First-principles data

The argon interstitial in alpha-quartz GeO$_2$ (space group P3$_1$21) (in the most stable geometry along its diffusion pathway) was studied in HSE06 (remark: not checked against measurements), where its lowest eigenvalue of the elastic dipole tensor in charge state 0 (positive for lattice expansion) equals 4.8 eV, its middle principal value of the elastic dipole tensor P$_{ij}$ at q = 0 (positive = expands the crystal) equals 5.5 eV and its largest eigenvalue of the defect force-dipole tensor at charge 0 (positive when the defect expands the lattice) equals 12.9 eV.
C on O's site next to a vacancy of O in HfO2 (space group Pca21) (charge +3, spin 1/2, on the O site with 3 Hf at a mean 2.10 Å and the O site with 4 Hf at a mean 2.18 Å, about C1 symmetry, nucleus: C with 1 O at 1.40 Å and 3 Hf at 2.20 to 2.50 Å, part of the defect and with the most spin) was studied in r²SCAN on HSE06 geometries (remark: the electron may be partly the host's own; in a test radical the isotropic part was over 25% off the all-electron value), where its A$_{iso}$(¹³C) equals 122 MHz and its ¹³C anisotropic hyperfine parameter b (A∥ = a + 2b) equals 64.2 MHz.
Within r²SCAN+rVV10, the etch reaction MgCl2(s) + 2 SMe2(g) → MgCl2(SMe2)2(g) of bulk MgCl$_2$ crystal (space group R-3m) is found to have an overall reaction energy, normalized per atom removed of 0.71 eV.
the gas-phase ligand exchange TaH3Cp2 + Al(CH3)3 → TaH3(CH3)Cp + Al(CH3)2Cp was studied in ωB97M-V//ωB97X-D3(BJ), where its Eckart tunneling correction factor for the highest transition state at 100 °C equals 1, its Eckart tunneling correction factor for the highest transition state at 200 °C equals 1, its Eckart tunneling correction factor for the highest transition state at 300 °C equals 1 and its Eckart tunneling correction factor for the highest transition state at 400 °C equals 1.
Within r²SCAN+rVV10, the reaction Te-O + HF → Te-F + H-O of one molecule with one Te-O bond in TeO$_2$ glass (one bond chosen as representative, 2.13 Å long, coordination 4 O at the attacked Te and 2 Te at the leaving O, angle at that O 132°) (remark: a learned potential made the glass) is found to have a calculated E$_{LUMO}$ − E$_{HOMO}$ at Γ for the starting cell without the molecule of 3.04 eV.
Within rev-vdW-DF2, the reaction NH3* → NH2* + H* on Mo(321) precovered with 1.2 C6H6 per nm² (1.67 nm² cell) is found to have a TS N···H distance (bond cleavage) of 1.36 Å, an absolute value of the transition-state imaginary frequency, frozen slab of 1243 cm-1, a Bader charge on the adsorbate in the transition state (net) of -0.30 e and an E$_{ZPE}$(TS) − E$_{ZPE}$(IS) of -0.16 eV.
The lithium interstitial in Ti$_2$CN (space group I4$_1$/amd) (chemically ordered alloy) was studied in PBEsol on r²SCAN geometries (remark: not checked against measurements), where its heat of solution of Li from bulk lithium equals 4.04 eV.
Within LDA on PBEsol geometries, randomly distributed substitutional Ni on Cu sites in Cu (space group Fm-3m) (25.0 for every 100 atomic sites of the perfect crystal) is found to have a DOS at E$_F$ of 0.48 states/(eV atom).
the aqueous cleavage of the Si-B bond of SiH2(OH)-BH3⁻ (a cluster model of boron-doped silicon) by OH⁻ with N(CH3)4⁺ (3 extra explicit H2O, [preassociated etchant] = 1 M, direct route, no adduct) was studied in ωB97M-V/SMD//B3LYP-D4 (remark: this method missed its lab check), where its gas-phase electronic contribution to ΔG‡ at 25 °C equals 47.5 kJ mol⁻¹, its implicit solvation contribution to the free energy barrier at 25 °C equals 44.6 kJ mol⁻¹, its zero-point energy contribution to the Gibbs free energy of activation at 25 °C equals 0.6 kJ mol⁻¹, its thermal enthalpy correction to ΔG‡ (excluding ZPE) at 25 °C equals -1.5 kJ mol⁻¹ and its −TΔS‡ at 25 °C equals 50.8 kJ mol⁻¹.
A neutral Al atom on Si's site in H/Si(001)-(2×1) surface subjected to −3.0% in-plane biaxial strain (2.22 nm² supercell) was studied in r²SCAN+rVV10 (remark: its k-points omit Γ, so the gap may be too wide), where its E$_{HOMO}$ (vs. vacuum), Al in the first atomic layer equals -5.02 eV, its LUMO level of the slab with Al in atomic layer 1 (vacuum level = 0) equals -4.79 eV and its highest occupied level of the slab (with Al in the third atomic layer (between the dimer rows), relative to vacuum) equals -4.93 eV.
(Sr, Ta)-codoped t-Hf$_{0.5}$Zr$_{0.5}$O$_2$ (P42/nmc) with dopants on 6.25% and 12.5% of cation sites, respectively (0 GPa, Hf$_{13}$Zr$_{13}$Ta$_4$Sr$_2$O$_{64}$ quasirandom supercell, single configuration) was studied in HSE06 (remark: not checked against measurements; the tetragonal cell is distorted, and is tetragonal only on average), where its mean high-frequency relative permittivity equals 4.61.
Within r²SCAN with half a core hole, an O atom (of a hydroxyl; neighbours Zn at 1.99 Å (which has 4 O), Zn at 2.01 Å (4 O), Zn at 2.04 Å (4 O); H at 0.971 Å; 0.97 Å from the defect) at interstitial H (charge +1; as a hydroxyl; nearest metals Zn at 2.5 Å, Zn at 2.5 Å, Zn at 2.6 Å, Ga at 3.1 Å and In at 3.6 Å) in In-Ga-Zn oxide (amorphous, 1:3:6 metal atomic ratio) (smeared by 1 eV, energy axis anchored to the peak position measured for ZnO) (remark: not checked against measurements; a learned potential made the glass; includes a lasting rearrangement of the glass) is found to have an O K-edge peak absorption cross section (single peak) of 1.49 Mb.
Within r²SCAN on r²SCAN+rVV10 geometries, a surface Ga atom (bonded to 3 As, and to N of the adsorbate; 0.5 Å below the adsorbate-free surface's top heavy atom) beside intact adsorbed pyridine on bare (110) face of In$_{0.5}$Ga$_{0.5}$As (coverage 0.69 × 10¹⁴ cm⁻²) (remark: the alloy is an ordered stand-in) is found to have a Bader charge on Ga in the ground state of 0.84 e and a Bader charge of Ga with the core hole (hole charge included) of 0.81 e.
Within LC-ωPBE-D3(BJ)/SMD//B3LYP-D4, the aqueous cleavage of the Si-O bond of Si-OH at a corner of the cage Si4O6, whose other corners bear H (a cluster model of SiO2) by HF2⁻ (explicit solvation by 3 further H2O, 1 mol dm⁻³ etchant, associative mechanism as an alternative to the lowest route found) (remark: this method missed its lab check) is found to have a Gibbs free energy barrier at 25 °C (largest rise from the reactants or any preceding minimum) of 43.0 kJ mol⁻¹.
Within r²SCAN on HSE06 geometries, an aluminum-site vacancy next to a substitutional nitrogen impurity at the oxygen site in θ-Al$_2$O$_3$ (space group C2/m) (charge +1, spin 1/2, on the Al site with 4 O at a mean 1.77 Å and the O site with 3 Al at a mean 1.83 Å, about C1 symmetry, nucleus: Al with 6 O at 1.83 to 2.07 Å, 3.12 Å from the atom with the most spin) is found to have a quadrupole coupling constant C$_Q$(²⁷Al) of 7.45 MHz and a Voronoi spin population of the atom of 0.011 electrons.
Hf on Zr's site next to N on O's site in monoclinic ZrO2 (space group P21/c) (charge 0, spin 1/2, on the O site with 3 Zr at a mean 2.09 Å, about C1 symmetry, nucleus: O with 1 Hf at 2.04 Å and 2 Zr at 2.08 to 2.16 Å, 2.82 Å from the atom with the most spin) was studied in HSE06 (remark: this charge is never the stable one), where its integrated p spin density inside the atomic PAW sphere equals 0.024 electrons.